First-principles data

Compound  Symmetry  Method  Remark  Result
BaTh(PO4)2  C2  DFT-HSE06  -  calculated direct band gap 7.23 eV; calculated electronic band gap E_g with SOC included 7.16 eV; calculated min. direct gap (incl. SOC) 7.26 eV
tetragonal Ba₂BiCuO₆  No. 139  DFT-HSE06  -  calculated direct band gap 1.52 eV; calculated electronic band gap E_g with SOC included 0.88 eV; calculated min. direct gap (incl. SOC) 1.54 eV
rhombohedral KGdO₂  No. 166  DFT-HSE06  -  calculated direct band gap 5.42 eV
Ca2MgWO6  I4/m  DFT-r2SCAN  -  calculated direct band gap 3.68 eV; calculated electronic band gap E_g with SOC included 3.64 eV
PbAsO2F  Cmcm  DFT-HSE06  -  calculated direct band gap 3.23 eV; calculated electronic band gap E_g with SOC included 2.96 eV; calculated min. direct gap (incl. SOC) 2.96 eV
monoclinic SmDy₂YN₄  No. 10  DFT-HSE06  4f levels left out  calculated direct band gap 0.83 eV
MnBrF  P21/m  DFT-HSE06  -  calculated direct band gap 4.57 eV
(C4H4N2)(C2I2F4)  P-1  DFT-HSE06  -  calculated direct band gap 4.58 eV; calculated electronic band gap E_g with SOC included 4.30 eV; calculated min. direct gap (incl. SOC) 4.40 eV
monoclinic C₁₆H₁₉BrFeO₃  No. 4  DFT-HSE06  -  calculated direct band gap 4.99 eV; calculated electronic band gap E_g with SOC included 4.93 eV
rhombohedral KTlAl₂I₈  No. 148  r2SCAN+rVV10  -  calculated direct band gap 3.89 eV; calculated electronic band gap E_g with SOC included 3.34 eV
Ba6Ti5OS15  C2221  DFT-HSE06  -  calculated direct band gap 1.50 eV; calculated electronic band gap E_g with SOC included 1.50 eV
C13H22O  P21  DFT-HSE06  -  calculated direct band gap 5.34 eV; calculated electronic band gap E_g with SOC included 5.34 eV
orthorhombic MoB₂O₆  No. 72  DFT-r2SCAN  -  calculated direct band gap 2.88 eV
rhombohedral Cs₂Rb₂HgP₂  No. 166  r2SCAN+rVV10  -  calculated direct band gap 1.30 eV; calculated electronic band gap E_g with SOC included 1.07 eV
trigonal EuMg₂FeH₈  No. 164  DFT-HSE06  -  calculated direct band gap 2.07 eV
orthorhombic LiSmEu₂O₄  No. 62  DFT-HSE06  4f levels left out  calculated direct band gap 0.81 eV